Crystal & Space group & System & Functional & Remark & Vacuum work function [eV] & expt. \\
\hline
ε1-Cu3Ge & Pmmn & (001) surface, 4.5 Å film & DFT (PBEsol) & - & 4.75 & Cu3Ge (ε1, orthorhombic, Pmmn): work function = 4.47 eV (film, epitaxial on c-plane sapphire, average, calibrated against HOPG, KPFM) \\
CoSc5 & C2/m, #12 & (100) face, 5.1 Å thick film & HSE06 hybrid DFT & - & 3.45 & - \\
P2Pt2SrY & P-3m1, #164 & (11-20) face, 8.2 Å thick film & r2SCAN+SOC & - & 3.90 & - \\
C2F3Sc4 & - & P_C in a sheet, 1 in every 8 substituted & HSE06 hybrid DFT & doubtful & 3.34 & - \\